Ca4Si2O7F2 [P21/c], Mn on Ca's site, site 4e at 0.03 0.08 0.32, in the growth that favours it most | r2SCAN with HSE06 band edges | ΔE_f(q = 0) with the Fermi energy at the VBM 0.37 eV
Y2Ga2Al [C2/m] | r2SCAN | principal EFG component V_zz at the Al site 1.09 ×10²¹ V/m² | quadrupole asymmetry parameter for aluminum 0.98 | magnitude of e²qQ/h at the Al site 3.88 MHz | highest NQR transition frequency for Al 1.03 MHz
MnZn5 [Cmmm] | r2SCAN+SOC | orbital contribution to the Mn magnetic moment with spins oriented along the a axis 0.013 μB | μ_orb of Mn (spins ∥ b) 0.008 μB
CaY2Ni9 [R3m] | r2SCAN+SOC | magnetocrystalline anisotropy K -0.028 MJ/m³ | MCA energy -0.0037 meV per magnetic atom
Ce2(CN2)N2 [P-3m1], at 300 kelvin | r2SCAN | τ_median of heat carriers along the axis of largest κ 10 ps
Y2AgAu6 [C2/m] | r2SCAN | quadrupole asymmetry parameter for silver 0.11
Rb3Pa2S5Br2 [I4/mmm] | r2SCAN+rVV10 | absolute value of the spin moment μ_S at the Pa site (SOC included) 0.39 μB
Ag4AuO4 [I4/m], 197Au Mössbauer spectrum | r2SCAN | quadrupole splitting ΔE_Q of Au 1.59 mm/s | principal EFG component V_zz at the Au site 14.9 ×10²¹ V/m² | quadrupole asymmetry parameter for gold 0.00